First-principles data

compound  symmetry  case  theory  remark  result
AgInSiSe4  I-4  -  PET-MAD-S 1.6 (machine-learned potential)  -  lowest ω_opt(Γ) (< 0 if imaginary) 41.12 cm⁻¹
Ge2Bi2S5  P-3m1  -  DFT-LDA  -  c13 30.20 GPa; c33 64.13 GPa; c44 40.29 GPa; Voigt-Reuss-Hill Poisson ratio ν_VRH 0.215
HfSi4C5  P3m1  -  GGA-PBEsol  -  E_form -0.14 eV atom⁻¹
Nb5VN3  Cm  -  r2SCAN meta-GGA  -  V/N 13.0 A^3/atom
Ba3GaO  Pm-3m  on the lattice of Ca3GaO  OFR2  -  DOS near E_F (about ±0.2 eV) 0.756 states/eV per atom
BeZn2STeSe  C2  -  r2SCAN meta-GGA  without LO-TO splitting  ω_max(Γ) 502 cm⁻¹
Sr3PtO4  I4/mmm  -  r2SCAN meta-GGA  -  V/N 15.7 A^3/atom
Sc6AlN7  Immm  (001) biaxial strain, ε = +1.6%  r2SCAN+rVV10  -  V/N 11.2 A^3/atom
IrNi5  Cmmm  -  GGA-PBEsol  -  bulk modulus B_0 242 GPa
NaCaAsO4  I-4  -  SevenNet-0 (machine-learned potential)  -  bulk modulus B_0 37 GPa
Nb2RuNi  P4/mmm  -  r2SCAN meta-GGA  -  lowest ω_opt(Γ) (< 0 if imaginary) 124.9 cm⁻¹
Sr3PbO4  Amm2  +3% biaxial strain in the (100) plane  HSE06 hybrid DFT  -  computed band gap 2.82 eV
AgHg2BSe4  I-4  (001) biaxial strain, ε = +1.6%  GGA-PBEsol  without LO-TO splitting  ω_max(Γ) 531 cm⁻¹
Pt2AgIn  P4/mmm  -  PET-OMat-S (machine-learned potential)  -  V/N 17.1 A^3/atom
VTaNbC3  P4mm  -  PET-OMat-S (machine-learned potential)  -  E_form -0.51 eV atom⁻¹
MgIn2Se2Te2  C2  -  DFT-LDA  -  directionally averaged hole effective mass (harmonic mean) 0.243 mₑ
Zr3CuAu2Ga3Sn3  P-1  (010) biaxial strain, ε = -3%  GGA-PBEsol  -  V/N 17.9 A^3/atom
KMg2Cd2P3  R-3m  -  SCAN+rVV10  -  V/N 23.3 A^3/atom
CsNaOsO4  I-4  -  MACE-MPA-0 (machine-learned potential)  -  arithmetic mean of the Voigt and Reuss shear moduli 4.66 GPa; VRH-averaged elastic modulus E 12.78 GPa; c11 32.70 GPa; c12 9.45 GPa; c13 11.38 GPa; c33 21.94 GPa
Zn2Hg2SeS3  P1  on the lattice of Zn2Cd2SeS3  DD-r2SCANH  -  computed min. direct gap 1.473 eV
GeSiC2  P-6m2  -  HSE06+D3(BJ)  -  V/N 14.0 A^3/atom
NaGaIn2I6  R-3  -  mBEEF  -  CBM effective mass 1.62 mₑ
Hf2SnGeO8  C222  -  r2SCAN meta-GGA  -  static dielectric constant ε_0 10.6
TiAg3  P63/mmc  (0001) biaxial strain, ε = +1%  HSE06 hybrid DFT  -  computed band gap 0.00 eV